Simulation summary

HSE06 predicts that CdZnSi2SbP3 (space group P1, #1) (at 6 GPa) has a lattice parameter a of 5.540 Å, a lattice parameter b of 5.627 Å, a c of 6.533 Å, a ρ_calc of 4.514 g/cm³, a ⟨dNN⟩ of 2.299 Å and a smallest first-neighbour distance of silicon of 2.217 Å.
r²SCAN predicts that lanthanum tantalate (LaTaO4) (space group P2/c, #13) has a lattice parameter a of 5.320 Å, a lattice parameter b of 5.721 Å, a c of 5.480 Å, a ρ_calc of 7.694 g/cm³, a ⟨dNN⟩ of 2.003 Å and a β (conventional cell) of 96.62 °.
PBEsol predicts that Rh4Co (space group C2/m, #12) has a lattice parameter a of 4.593 Å, a lattice parameter b of 2.647 Å, a c of 10.80 Å, a ρ_calc of 12.02 g/cm³, a ⟨dNN⟩ of 2.589 Å and a mean Co–neighbor distance (12 nearest neighbors) of 2.601 Å.
HSE06 predicts that BeSnPAs (space group I212121, #24) has a lattice parameter a of 5.494 Å, a lattice parameter b of 5.496 Å, a c of 11.06 Å, a ρ_calc of 4.647 g/cm³, a ⟨dNN⟩ of 2.299 Å and a mean Sn–neighbor distance (4 nearest neighbors) of 2.560 Å.
HSE06 gives Rb2SeBr4 (space group I4/mmm) a lattice parameter a of 7.779 Å, a c of 9.241 Å, a ρ_calc of 3.382 g/cm³ and a ⟨dNN⟩ of 2.884 Å.
r²SCAN gives HfZr3C2N2 (space group Cmmm, #65) a lattice parameter a of 6.551 Å, a lattice parameter b of 9.260 Å, a c of 3.275 Å, a ρ_calc of 8.428 g/cm³ and a ⟨dNN⟩ of 2.307 Å.
r²SCAN gives BaTeSe2 (space group P4mm) (-1% biaxial strain in the (001) plane) a lattice parameter a of 5.359 Å, a c of 4.366 Å, a ρ_calc of 5.600 g/cm³, a ⟨dNN⟩ of 2.932 Å, a smallest first-neighbour distance of selenium of 2.763 Å and a distance from selenium to the furthest atom in its first coordination sphere of 2.763 Å.
r²SCAN predicts that CdZn6S7 (space group R3m) has a lattice parameter a of 3.850 Å, a c of 66.51 Å, a ρ_calc of 4.254 g/cm³ and a ⟨dNN⟩ of 2.342 Å.